compound & space group & case & theory & remark & result \\
\hline
splitting of CHCCHC* into co-products CCHC* and CH* on the (111) face of rhodium & - & - & harmonic transition-state theory on optB88-vdW//rev-vdW-DF2 & the same calculation in rev-vdW-DF2 missed its lab check on barriers; a much lower path may exist & log₁₀ of the forward rate constant k_f (s⁻¹) at 200 °C -0.8; log₁₀ of the forward rate constant k_f (s⁻¹) at 300 °C 1.6; log₁₀ of the forward rate constant k_f (s⁻¹) at 400 °C 3.3; log10 of the reverse rate constant in s⁻¹ at 300 °C, per site at unit coverages 2.2 \\
OH-terminated amorphous SiO2 (4.1 OH nm⁻²) & - & reaction O-H* + MoO2Cl2 → O-MoO2Cl* + HCl at a full inhibitor layer of butyl(dimethylamino)dimethylsilane (bound by SiMe2(nBu)(NMe2) + H* → SiC6H15* + C2H7N; 2.1 per nm²), supercell area of 1.45 nm² & optB88-vdW//r2SCAN+rVV10 & not checked against measurements; one patch of a glass that a learned potential made; the slab has a lower form & ΔE_TS (vs. separated reactants) 0.36 eV; E_TS − E_IS, with the adsorbed state as initial state (IS) 1.03 eV; E(adsorbed products) − E(separated reactants) 0.03 eV; overall reaction energy, separated reactants to separated products -0.02 eV \\
amorphous In-Ga-Zn oxide (In:Ga:Zn = 1:1:2) & - & Zn atom (bonded to 4 O; 4.00 Å from the defect) at interstitial H (charge +1; as a hydroxyl; nearest metals Zn at 2.2 Å, Zn at 2.5 Å, Zn at 2.5 Å, In at 2.7 Å and Zn at 3.1 Å) & DFT (r2SCAN) & such values missed their lab check; a learned potential made the glass & ⁶⁷Zn C_Q 20.1 MHz; quadrupole asymmetry parameter η 0.46 \\
two-step Ru(C6H6)(1,3-CHD) → N2O dosing sequence for thermal atomic layer deposition of Ru on the (0001) face of Ru & - & doses: 10 Pa for 2 s then 100 Pa for 10 s, with 5 s purges, chd: 1,3-cyclohexadiene & a mean-field microkinetic model on r2SCAN+rVV10//rev-vdW-DF2 (worse than guessing on published processes) & this model missed its lab check; the model has no sink for the precursor's carbon, so any that stays limits growth; self-limited growth, with solid C favoured & net GPC (Ru, 300 °C) 1.1 atoms/nm² \\
Y-doped wurtzite Al0.67Sc0.33N with Y on 16.7% of cation sites & - & (0001) film, biaxial strain ε = -3%, one Al24Sc16Y8N48 quasirandom cell, no domain walls & DFT (r2SCAN) & the same calculation in r2SCAN+rVV10 missed its lab check & d33,eff of a clamped film along the film normal 8.67 pm/V \\
pair of neutral Ar and Kr atoms in vacuum & - & spin-polarized (unrestricted), lowest state found & scalar-relativistic ωB97M-V & unlike r2SCAN's & net number of unpaired electrons at 1.1 Å 0.00 \\
AlClF2(ads) on CoAl(110) with Al/Co termination & - & - & r2SCAN+rVV10//rev-vdW-DF2 & the same calculation in rev-vdW-DF2 missed its lab check on binding energies; the slab's lower magnetic state isn't used & harmonic Gibbs free energy of adsorption at 10 Pa and 200 °C -0.97 eV; harmonic Gibbs free energy of adsorption at 10 Pa and 300 °C -0.71 eV; harmonic Gibbs free energy of adsorption at 10 Pa and 400 °C -0.45 eV \\
amorphous Ga-Zn oxide (Ga:Zn = 1:5) & - & Zn atom (bonded to 4 O; 3.44 Å from the defect) at an O vacancy holding one H (charge -1; as H on metal; the missing O was bonded to 4 Zn; nearest metals Zn at 1.4 Å, Zn at 1.6 Å, Zn at 1.8 Å, Zn at 2.2 Å and Zn at 3.6 Å) & HSE06 on r2SCAN geometries & such values missed their lab check; a learned potential made the glass; metals trap two of the electrons, and in HSE06 such forms are almost never as stable as charge +1 & ⁶⁷Zn C_Q -13.8 MHz \\
pair of neutral Ar and Tc atoms in vacuum & - & lowest state found, E(AB) − E(A) − E(B) & scalar-relativistic LDA & not checked against measurements & interaction potential at an internuclear distance of 2 Å 1.465 eV; interaction potential at an internuclear distance of 2.2 Å 0.678 eV; interaction potential at an internuclear distance of 2.4 Å 0.197 eV; interaction potential at an internuclear distance of 2.6 Å 0.002 eV; interaction potential at an internuclear distance of 2.8 Å -0.070 eV; interaction potential at an internuclear distance of 3 Å -0.091 eV \\
amorphous WO3 slab with a surface OH density of 4.1 per nm², modeling the native oxide on tungsten & - & reaction O-H* + Ru(EtCp)2 → O-Ru(EtCp)* + EtCpH (Ru(EtCp)2 = bis(ethylcyclopentadienyl)ruthenium), 1.46 nm² slab cell, gas phase at 10 Pa & transition-state theory on HSE06-D3(BJ)//r2SCAN+rVV10 & not checked against measurements; one patch of a glass that a learned potential made & Arrhenius activation energy of the gaseous product's desorption step, 250 °C 1.08 eV; log10 of the first-order rate constant for desorption of the gaseous product in s⁻¹ at 250 °C 9.2 \\
ZrSi2 & Cmcm & one H atom captured by the Si monovacancy, symmetry-distinct Si site of lowest energy, 2 H–Zr and 2 H–Si contacts & r2SCAN+rVV10 on rescaled r2SCAN geometries & not checked against measurements & binding energy E_b between the vacancy and the H interstitial (zero-point vibrations omitted, positive if binding is favourable) 0.98 eV; energy released when the vacancy captures an interstitial H atom (positive if exothermic, with r²SCAN zero-point correction) 1.02 eV \\
tetragonal P42/nmc HfO2 with Fe substituting 18.8% of the cation sites and charge-compensating vacancies on 4.69% of the O sites & - & zero external stress, random alloy modelled by one Hf26Fe6O61 SQS & r2SCAN+rVV10 & the tetragonal cell is distorted, and is tetragonal only on average & effective number of nearest neighbors of Fe 4.8; mean interatomic distance from Fe to its bonded neighbors 1.979 angstrom; effective number of nearest neighbors of Hf 6.7; mean interatomic distance from Hf to its bonded neighbors 2.129 angstrom; effective number of nearest neighbors of O 3.3; mean interatomic distance from O to its bonded neighbors 2.102 angstrom \\
Y(OH)F(H2O)-OY(OH)2(H2O) (Y2O3 cluster model) + HF + H3O⁺ at TS1 of aqueous Y-O bond cleavage & - & 3 further explicit waters, etchant at 1 mol/L, its parts already together, a path on which the metal first binds the new group; at this point: Y-F forms & B3LYP-D4/C-PCM & - & Y-O bond distance (bond to the leaving group) 2.227 angstrom; unsigned wavenumber of the imaginary mode 99 1/cm; forming Y–F bond distance 3.095 angstrom; angle between the incoming and leaving groups at the reaction center 85 deg \\
gaseous TaCl2Br⁻ & - & quartet, anion of: bromodichlorotantalum & ωB97M-V//ωB97X-D3(BJ) & - & relative electronic energy of the doublet state (quartet = 0) 0.15 eV \\
atomic Cl adsorbed on Al-terminated θ-CuAl2(001) precovered with 9.6 Cl per nm² & - & A = 1.46 nm² & r2SCAN+rVV10//rev-vdW-DF2 & the same calculation in rev-vdW-DF2 missed its lab check on clean surfaces; the surface itself rearranges; an adsorbed state may be short-lived; the layer has a lower arrangement that the search missed; may include a further rebuilding of the surface & binding energy to the surface (negative if bound) -3.49 eV; shift in adsorption energy vs. the clean surface (positive if weaker) 0.42 eV \\
MoO2I2 on Mo(110) with 10.7 preadsorbed H atoms per nm² & - & A = 1.12 nm² & rev-vdW-DF2 & it may split as it lands & net charge of the adsorbed species by Bader analysis -1.94 e; work function change upon adsorption, ΔΦ -0.34 eV; highest harmonic wavenumber of the adsorbate 551 1/cm \\
gas-phase dissociation SiMe3(SMe) → SiMe3 + SMe & - & - & B2GP-PLYP-D3(BJ)//ωB97X-D3(BJ) & not checked against measurements & dissociation energy at 0 K 3.81 eV \\
reaction AlH2(EtCp)* → AlH2* + (EtCp)* on Al/Ir-terminated IrAl(110) & - & - & optB88-vdW//rev-vdW-DF2 & the same calculation in rev-vdW-DF2 missed its lab check; a bond is so stretched that an adsorbate may be little more than its pieces; a pose with a barely broken bond is lower; the path may rise further; only an estimate, as no saddle converged & activation barrier relative to the adsorbed reactant 0.03 eV \\
alpha-quartz GeO2 & P3121 & interstitial H, charge 0, spin 1/2, about C1 symmetry, nucleus: O with 1 H at 0.98 Å and 1 Ge at 1.78 Å, 2.24 Å from the atom with the most spin & r2SCAN on HSE06 geometries & this charge is never the stable one & oxygen-17 quadrupole coupling constant (QCC) 7.27 MHz; integrated spin magnetization in the atom's Voronoi volume 0.104 electrons \\
the reaction AlHCl* → AlH* + Cl* on Ir(111) & - & - & harmonic transition-state theory on r2SCAN+rVV10//rev-vdW-DF2 & the same calculation in rev-vdW-DF2 missed its lab check on barriers; a bond is so stretched that an adsorbate may be little more than its pieces; the barrier may be far too high, as the path may not begin at the reactant's lowest pose & log₁₀ of the forward rate constant k_f (s⁻¹) at 200 °C -3.6; log₁₀ of the forward rate constant k_f (s⁻¹) at 300 °C -0.7; log₁₀ of the forward rate constant k_f (s⁻¹) at 400 °C 1.3 \\
amorphous SiCN:H dielectric whose H atomic fraction is 39% (represented by Si36N22C28H54) & - & one Cl2 molecule, solute at rest in its lowest-energy site in one amorphous cell, centred 1.72 Å from the nearest atom of the solute-free host, minimum solute–host separation r(Cl–N) = 2.32 Å & r2SCAN+rVV10 & the glass is a bond-switching model; for the intact gas, which may also react with the glass & maximum guest harmonic frequency in the frozen-host approximation 320 1/cm; guest harm. vib. freq. (2nd highest, glass fixed) 200 1/cm; ω_harm of the guest (3rd highest mode, fixed host) 170 1/cm; 4th highest harmonic vibrational wavenumber of the guest in the rigid glass 130 1/cm; 5th highest harmonic vibrational wavenumber of the guest in the rigid glass 110 1/cm; 6th highest harmonic vibrational wavenumber of the guest in the rigid glass 60 1/cm \\
bare Mo(110) surface versus an amorphous Si3N4 surface with 4.3 NH2 per nm² and 4.3 NH per nm² & - & initial uptake of Mo(CO)6 after the inhibitor aniline (100 Pa; a full layer wherever it stays), P_prec = 10 Pa & transition-state theory on r2SCAN+rVV10 (no better than guessing on published processes) & this method missed its lab check on sticking probabilities; first steps on ideal surfaces, not a film's selectivity; one patch of a glass that a learned potential made; the slab has a lower form; this approach missed its lab check on selectivity; uptake on Mo(110) may be too low & log10 of the uptake selectivity for Mo(110) over Si3N4 (ratio of rates) at 150 °C -4.9; log10 of the uptake selectivity for Mo(110) over Si3N4 (ratio of rates) at 250 °C -4.6; log10 of the uptake selectivity for Mo(110) over Si3N4 (ratio of rates) at 350 °C -4.4 \\
F⁻-induced Si–N bond scission in the SiCN model cluster Si(CH3)(OH)2-NHSiH3 in water & - & extra explicit waters: 3, etchant: 1 M, mechanism: associative & PBE0-D3(BJ)/SMD//B3LYP-D4 & this method missed its lab check & ΔG_RC relative to isolated reactants (T = 25 °C) 17.6 kJ mol⁻¹; relative Gibbs energy of TS1 (Si-F formation, 25 °C, separated reactants taken as zero) 60.0 kJ mol⁻¹; ΔG of the first intermediate (adduct) vs. separated reactants at 25 °C 52.8 kJ mol⁻¹; Gibbs free energy of the second transition state (H transfer) relative to the separated reactants at 25 °C 74.8 kJ mol⁻¹; relative Gibbs energy of the adduct INT2 (25 °C, separated reactants as zero) 69.2 kJ mol⁻¹; product-complex free energy at 25 °C, referenced to the free reactants -2.6 kJ mol⁻¹ \\
Sc in place of Al paired with a vacancy of N at the 180° domain wall on (21-30) in wurtzite AlN & - & an IDB* with a kink every 2½ cells, whose step moves those kinks, charge +1, defect at (0.333, 0.667, 0) and (0.333, 0.667, -0.5) of the non-polar parent's cell, one defect per 82 Å² of wall & r2SCAN+rVV10 & - & min. Sc bond length (most stable DW site) 2.02 angstrom; Bader charge of Sc at its most stable site at the domain wall 1.87 e; shortest scandium bond in the energetically preferred domain 2.01 angstrom; Q_B(Sc), lower-energy domain 1.80 e \\
pristine Ta(110) & - & ordered monolayer of the thiol C4H10S (R-SH → RS* + ½ H2, R = butyl), grafting density 4.35 molecules/nm², 1 per simulation cell & BEEF-vdW on rev-vdW-DF2 geometries & this kind of calculation missed its lab check; such changes were mostly too negative & work function shift relative to the uncoated surface -2.34 eV \\
amorphous Al2O3 with 7.2 F per nm² & - & reaction Al* + 3 F* + H(Me2amd)(g) → Al vacancy + AlF2(Me2amd)(g) + HF(g) (Me2amd = N,N'-dimethylacetamidinate) at a top Al atom (originally bonded to 2 O and 2 F), 1.11 nm² cell & HSE06-D3(BJ)//r2SCAN+rVV10 & r2SCAN+rVV10 missed its lab check on which materials etch; one patch of a glass that a learned potential made; the surface is metastable, as it has a lower form & energy change of the overall reaction per etched atom 2.73 eV \\
the gas-phase ligand exchange Co(CH2CHCH2)(CO)3 + AlH3 → CoH(CO)3 + AlH2(CH2CHCH2) & - & - & r2SCAN-D4//ωB97X-D3(BJ) & not checked against measurements & 298 K reaction enthalpy 62.0 kJ mol⁻¹ \\
gas-phase dissociative ionization e⁻ + ZnEt(iPr) → Zn(iPr) + C2H5⁺ + 2 e⁻ & - & - & B2GP-PLYP-D3(BJ)//ωB97X-D3(BJ) & not checked against measurements & thermochemical onset at 0 K 10.74 eV \\
rhombohedral AlLaO3 & R-3c & diffusion of interstitial Cl, path: the lowest for long-range travel, charge +1 & DFT (r2SCAN) & rough, as the host's stress is far from linear; a rival form or path lies close; depends on the cell's size; not checked against measurements & migration volume ΔV_m = ∂E_m/∂P -0.3 Å³; slope of migration energy vs. tensile biaxial strain in the (001) plane 160 meV/%; min. dE_m/dε over orientations (uniaxial stress ∥ [100], tensile ε > 0) -17 meV/%; (∂E_m/∂ε)_max over orientations, uniaxial stress along [100], tension positive 79 meV/% \\
bare C54-TiSi2(001) versus amorphous SiO2 with 4.1 OH per nm² & - & initial uptake of tricarbonyl(trimethylenemethane)ruthenium after the inhibitor acetylacetone (enol) (100 Pa; a layer with a one-molecule gap in each cell wherever it stays), precursor at 10 Pa & transition-state theory on optB88-vdW//r2SCAN+rVV10 (no better than guessing on published processes) & r2SCAN+rVV10 missed its lab check on sticking probabilities; first steps on ideal surfaces, not a film's selectivity; one patch of a glass that a learned potential made; the limits are for a further step that takes 1 s or no time; the reference surface relaxed to a lower form; the slab has a lower form; this approach missed its lab check on selectivity; uptake on TiSi2(001) is rough & lower limit of lg(r_TiSi2(001)/r_SiO2) at 250 °C 4.5; lower limit of lg(r_TiSi2(001)/r_SiO2) at 350 °C 1.9; upper limit of lg(R_TiSi2(001)/R_SiO2) at T = 250 °C 6.7; upper limit of lg(R_TiSi2(001)/R_SiO2) at T = 350 °C 8.7 \\
MoCl5/wz-ZnO(10-10), hydroxylated (terminal OH: 3.0 nm⁻², bridging OH: 3.0 nm⁻², H2O: 3.0 nm⁻²) & - & molecularly adsorbed at 0.75 per nm² & r2SCAN+rVV10 & at best metastable, as a reacted form is lower in r2SCAN+rVV10; a bond of the surface opens & distortion energy of the surface on adsorption 4.17 eV; energy cost of distorting the adsorbate from its free geometry to its adsorbed geometry 1.97 eV; interaction energy between the distorted adsorbate and distorted surface -9.04 eV; nonlocal vdW term of the adsorption energy -0.59 eV; change in zero-point energy upon adsorption 0.02 eV; highest harmonic vibrational frequency of the adsorbate 867 1/cm \\
wurtzite AlN & P63mc & Os_{Al} defect, charge +1, atom: N with 3 Al at 1.91 Å and 1 Os at 1.96 Å, 2.0 Å from the defect & DFT (r2SCAN) & - & net Bader charge on N in the ground state -1.94 e; change in N Bader charge relative to the perfect crystal 0.46 e \\